Simulation summary

We ran r²SCAN+rVV10//rev-vdW-DF2 on the decomposition RhF* → Rh* + F* on the Si-terminated RhSi(011) slab (MnP prototype, axes b < a < c) (remark: this method puts whole depositions too far uphill; a bond is so stretched that an adsorbate may be little more than its pieces) and found that its ΔE_r (each adsorbed species calculated separately) is -0.79 eV.

When the reaction CHNCHC* → CCHNC* + H* on Co/Si-terminated CoSi(100) is calculated with optB88-vdW//rev-vdW-DF2 (remark: not checked against measurements), the ΔE_r (each adsorbed species calculated separately) is 0.49 eV.

When the reaction CH* + O* → OH* + C* on Ru(10-15) is calculated with optB88-vdW//rev-vdW-DF2 (remark: not checked against measurements), the ΔE_r (each adsorbed species calculated separately) is 0.40 eV.

When the reaction N-H* + SiHCl3 → N-SiCl3* + H2 on NH2/NH-terminated amorphous Si3N4 (4.3 NH2/nm², 4.3 NH/nm²) (1.16 nm² surface unit cell) is calculated with HSE06-D3(BJ)//r²SCAN+rVV10 (remark: not checked against measurements; its edge-sharing tetrahedra may be unusually reactive; one patch of a glass that a learned potential made; other bonds change too; the slab has a lower form), the adsorbed-product state energy with respect to the isolated reactants is -1.26 eV, the reaction energy from the separated reactants to the separated products is -1.15 eV and the desorption energy E_des of the gas-phase product is 0.11 eV.

When the reaction Al-O + NH3 → Al-NH2 + H-O of one molecule with one Al-O bond in glassy Al2O3 (for one 1.75 Å Al–O bond selected for low product energy, attacked Al coordinated by 4 O, leaving O by 2 Al, Al–O–Al angle 141°) is calculated with r²SCAN on r²SCAN+rVV10 geometries (remark: the same calculation in r2SCAN+rVV10 missed its lab check on reaction energies; a learned potential made the glass; other bonds change too; the search is unsure in glasses with a metal; the molecule splits at another bond first; the attacked bond doesn't fully break), the reaction energy relative to the gas-phase molecule and the pristine glass (negative = exothermic) is 0.03 eV.

We ran RPBE//rev-vdW-DF2 on the loss of one Cl atom from adsorbed TiH(NH2)Cl to the N/Ti-terminated TiN(100) surface, leaving TiH(NH2)* and Cl* (remark: this method puts whole depositions too far uphill) and found that its ΔE_r (each adsorbed species calculated separately) is 1.01 eV.

We ran optB88-vdW//rev-vdW-DF2 on the reaction Al(CH3CH(CH2)CH3)* → Al* + CH3CH(CH2)CH3* on Al-terminated γ-TiAl(110) (remark: this method puts whole depositions too far uphill) and found that its ΔE_r (each adsorbed species calculated separately) is 1.06 eV.

We ran r²SCAN+rVV10//rev-vdW-DF2 on the C2H5* fragmentation step giving CH3* + CH2* on an Pt(111) slab (remark: not checked against measurements) and found that its ΔE_r (each adsorbed species calculated separately) is 0.13 eV.